Calculated properties

NH3(a) + O(a) → NH2(a) + OH(a) on tetragonal MoSi2(112) (Si-terminated) by harmonic transition-state theory on r2SCAN+rVV10//rev-vdW-DF2 (remark: the same calculation in rev-vdW-DF2 missed its lab check on barriers; the surface itself rearranges; the barrier may be too low, as DFT didn't follow the whole path) => 300 °C reverse rate constant per site at unit coverages, log10(k/s⁻¹) 4.7
interstitial O in amorphous InGaZnO4, at a site where it rests at charge 0 as a peroxide ion, with O bonded to Ga at 1.88 Å, Zn at 1.98 Å, and O bonded to Zn at 2.02 Å, In at 2.45 Å, Fermi level at the conduction band minimum, against ½O2 by HISS (remark: a learned potential made the glass; not checked against measurements, and a related check on crystals missed; one site in one model; includes a lasting rearrangement of the glass) => energy required to form the defect in charge state -2 -2.35 eV
the reaction Ru(dmbd)(CO)2* → Ru(CO)2* + dmbd* on Ru(10-15), dmbd: 2,3-dimethylbutadiene by r2SCAN+rVV10//rev-vdW-DF2 (remark: this method puts whole depositions too far uphill; a bond is so stretched that an adsorbate may be little more than its pieces) => ΔE_rxn (species adsorbed separately) -0.08 eV
boron-doped wurtzite GaN (4.17% of cation sites), (0001) film at -2% biaxial strain, one quasi-random Ga46B2N48 cell, single domain by r2SCAN (remark: the same calculation in r2SCAN+rVV10 missed its lab check) => substrate-clamped piezoelectric constant d33,f in the out-of-plane direction 0.97 pm/V
amorphous indium gallium zinc oxide with an atomic ratio of In:Ga:Zn = 3:1:2, O atom (bonded to 2 In and 2 Zn; 2.51 Å from the defect) at an O vacancy holding one H (charge -1; as H on metal; the missing O was bonded to 3 In and 1 Zn; nearest metals Zn at 1.7 Å, In at 2.1 Å, In at 2.4 Å, In at 2.5 Å and In at 3.5 Å) by r2SCAN (remark: such values missed their lab check; a learned potential made the glass; it may ionize in a larger cell; metals trap two of the electrons, and in HSE06 such forms are almost never as stable as charge +1) => nuclear quadrupole coupling constant C_Q of ¹⁷O -1.68 MHz, asymmetry η_Q of the quadrupole coupling tensor 0.35
the reaction MoCp(NH)* → MoCpN* + H* on Mo/N-terminated β-Mo2N(001) by rev-vdW-DF2 (remark: this method puts whole depositions too far uphill) => ΔE_rxn (species adsorbed separately) 0.38 eV
N on O's site in a stack of amorphous HfO2 between W(110) electrodes, 1.1 Å from the electrode's outer plane at interface 1, at a site bonded to 1 Hf + 3 W, 8.8×10¹³ per cm² by LAK (remark: one site in one model) => ΔN_Bader of the electrode due to the defect (positive for electrons gained) -0.31, nitrogen Bader charge -1.70 e
adsorbed PF3 on the Si-terminated (011) facet of PtSi (axes chosen so that b < a < c) by r2SCAN+rVV10//rev-vdW-DF2 (remark: the same calculation in rev-vdW-DF2 missed its lab check) => energy of adsorption (negative = exothermic) -0.71 eV, E_form (ref. HF(g), PH3(g), H2(g)) -2.11 eV
amorphous SiO2 containing one OH for every six silicon atoms (simulated as Si36O75H6), reaction Si-OH + H2 → Si-H + H2O of one molecule with one Si-OH bond, at one 1.61 Å bond picked as typical, with the attacked Si bonded to 4 O, and the leaving O to 1 H and 1 Si at an angle of 127° to the bond by rev-vdW-DF2 on r2SCAN+rVV10 geometries (remark: not checked against measurements; the glass is a bond-switching model) => energy of the pre-reaction complex relative to the gas-phase molecule and the bare glass -0.12 eV
one F atom replacing one O atom in amorphous In-Ga-Zn oxide (In:Ga:Zn atomic ratio 3:1:1), at an O site originally bonded to In at 2.10 Å, In at 2.18 Å, In at 2.23 Å, In at 2.40 Å by HISS (remark: a learned potential made the glass; not checked against measurements; one site in one model) => (+/-) CTL below the CBM -1.05 eV
non-crystalline SiO2, reaction Si-O + NH3 → Si-NH2 + H-O of one molecule with one Si-O bond, mean over 3 typical bonds by r2SCAN on r2SCAN+rVV10 geometries (remark: barely checked against measurements; a learned potential made the glass; probably about 0.2 eV too low, to judge by coupled cluster on molecules; at some sites it includes the molecule's move from another atom, where it may react more easily) => E_act with respect to the molecule's most favorable state next to the bond 2.15 eV
ring species cyclo[CH(SiCl2)CHCHCHCH] adsorbed on Si-terminated IrSi(011), axes ordered b < a < c by r2SCAN+rVV10//rev-vdW-DF2 (remark: the same calculation in rev-vdW-DF2 missed its lab check) => formation energy w.r.t. HCl(g) + SiH4(g) + CH4(g) + H2(g) 1.51 eV
InGaZnO4 (space group R3m) doped with 1.4×10²¹ cm⁻³ Tl on 11.1% of the Ga sites, crystal with Ga and Zn in separate layers, periodic array of neutral dopants, at the undoped r2SCAN lattice, no spin-orbit coupling by HSE06 on r2SCAN geometries (remark: not checked against measurements) => number of free carriers per dopant atom in the host bands 0.00, theoretical E_C − E_V of the undoped host 2.995 eV, theoretical HOMO–LUMO gap of the doped supercell over the sampled k-points 2.794 eV
oxygen vacancy (V_O) in amorphous indium gallium zinc oxide with In:Ga:Zn = 1:3:2, 168-atom sample no. 3, Fermi level at the conduction band minimum, against ½O2 by r2SCAN (remark: a learned potential made the glass; not checked against measurements) => sum of the lowest formation energy and the long-range migration barrier, charge +2 3.87 eV
gaseous Sb(SiH3)2, name: bis(silyl)antimony by ωB97M-V//ωB97X-D3(BJ) => Sb 5p character of the excess-electron orbital in the relaxed anion 87 %, H 1s character of the excess-electron orbital in the relaxed anion 8 %, RMS radius of the excess-electron orbital in the relaxed anion 2.0 Å
Cl⁻ loss from gaseous ZrCl4(thf) upon electron attachment to leave ZrCl3(thf), thf: tetrahydrofuran by r2SCAN-D4//ωB97X-D3(BJ) (remark: not checked against measurements) => thermodynamic threshold energy at 0 K 1.23 eV
one Zn atom on free-standing monolayer GaS with one S vacancy in the upper face by HSE06+rVV10 on r2SCAN+rVV10 geometries (remark: the same calculation in r2SCAN+rVV10 missed its lab check; may not be converged) => energy of the transition state for crossing the sheet, with the free atom as zero 1.28 eV, transition-state energy of through-layer migration, adatom on the pristine layer as reference 1.43 eV
cubic TiC (space group Fm-3m), neutral V_{C} by r2SCAN (remark: not checked against measurements) => defect formation energy with the carbon chemical potential set to diamond 0.80 eV
monoclinic HfO2, Na_{Hf}, net spin 0 μB at charge -1 and 1 μB at charge -2 by HISS (remark: one charge is never the lowest (negative U); one vibration describes it poorly; such values missed their lab check) => ħω_eff, charge state q = -1, along the -1/-2 configuration coordinate 66 meV, Huang–Rhys factor S for relaxation in charge state -2 from the geometry of charge state -1 92, ħω_eff, charge state q = -2, along the -1/-2 configuration coordinate 53 meV
magnesium-doped wurtzite BeO (25% of cation sites), stress-free, one quasi-random Be36Mg12O48 cell by r2SCAN (remark: not checked against measurements) => static relative permittivity ε_r normal to c at constant strain 7.58, static dielectric tensor component ε_33 at fixed strain 9.66, ε_∞,⊥ 2.92, ε_zz^∞ (z ∥ c) 2.97
AlEt3 adsorbed on bare TiN(100), coverage 0.86 per nm², intact by r2SCAN+rVV10 => shortest bond from adsorbate C to surface Ti 2.59 Å, shortest bond from adsorbate Al to surface N 1.94 Å, largest-magnitude change in Al-C bond length on adsorption (signed) 0.099 Å
aqueous cleavage of the Si-H bond of SiH(SiH3)2-H (a cluster model of silicon) by HF2⁻ with NH4⁺, 3 further explicit waters, etchant at 1 mol/L, its parts already together, associative path by r2SCAN-D4/SMD//B3LYP-D4 (remark: this method missed its lab check; the change with temperature is unreliable) => log10(k_Eyring/s⁻¹) per bond at 80 °C with 1 mol/L pre-associated etchant 0.4
amorphous indium gallium zinc oxide with an atomic ratio of In:Ga:Zn = 2:1:1, Zn atom (bonded to 4 O; 3.22 Å from the defect) at an O vacancy holding two H (charge +2; as one H on metal and a hydroxyl; the missing O was bonded to 2 In and 2 Zn; nearest metals Zn at 1.9 Å, In at 2.2 Å, In at 2.2 Å, Zn at 2.6 Å and Zn at 3.5 Å) by HSE06 on r2SCAN geometries (remark: such values missed their lab check; a learned potential made the glass) => electric quadrupole interaction constant C_Q(⁶⁷Zn) 14.4 MHz
Si-Br bond scission by HF in the halogen-etched Si model cluster SiH2(SiH3)-Br in water, 3 further explicit waters, etchant at 1 mol/L, associative path by DLPNO-CCSD(T)/CBS//B3LYP-D4 plus ωB97M-V/SMD solvation (remark: this method missed its lab check; rough, as its top isn't a saddle) => overall free-energy barrier ΔG‡ (25 °C, largest climb from the reactants or any earlier minimum) 39.1 kJ mol⁻¹, log10(k_Eyring/s⁻¹) per bond at 25 °C with 1 mol/L etchant 5.9